Calculated properties

Crystal	System	Theory	Remark	Net Cu growth per cycle (100 °C) [atoms/nm²]	Net Cu growth per cycle (200 °C) [atoms/nm²]	Net Cu growth per cycle (300 °C) [atoms/nm²]	Net Cu growth per cycle (400 °C) [atoms/nm²]
thermal ALD of Cu on Cu(111) from Cu(P(CH3)3)(acac), then N2O	doses: 10 Pa for 2 s then 100 Pa for 10 s, with 5 s purges, acac: acetylacetonate	a mean-field microkinetic model on RPBE//rev-vdW-DF2 (worse than guessing on published processes)	this model missed its lab check; the model has no sink for the precursor's carbon, so any that stays limits growth; saturation is unsure, as dense layers rebuild the surface; no growth of Cu; that may be false, as this functional puts deposition too far uphill	0.00	0.00	0.00	0.00